DFT results

O diffusion along the Σ3 (111)[1-10] symmetric tilt grain boundary in fcc Al
functional: r2SCAN
remark: this method missed its lab check
segregation energy from its most stable site in bulk Al (negative if bound): 0.00 eV